{"formula": "In4LaY", "sg": "No. 216", "xc": "r2SCAN+SOC", "formation energy from the elements [eV atom⁻¹]": -0.6}